{"compound": "the reaction HCHO* → CH2* + O* on Ru(0001) precovered with 1.3 dmpd per nm²", "system": "1.59 nm² cell, dmpd: 2,4-dimethylpentadienyl", "method": "harmonic transition-state theory on RPBE//rev-vdW-DF2", "remark": "any barrier to entering the layer is left out", "log10 of the reactive uptake coefficient at 300 °C, excluding site blocking by the layer": -8.1}
{"compound": "reaction Mo(CH2CHCH2)Cp(CO)2* → Mo(CH2CCH2)Cp(CO)2* + H* on Mo(321) precovered with 1.8 (Cp) per nm²", "system": "1.67 nm² cell", "method": "harmonic transition-state theory on r2SCAN+rVV10//rev-vdW-DF2", "remark": "the same calculation in rev-vdW-DF2 missed its lab check on clean surfaces' barriers; may be too fast, as any rise to the separated fragments isn't counted", "log10 of the reactive uptake coefficient at 300 °C, excluding site blocking by the layer": 0.0}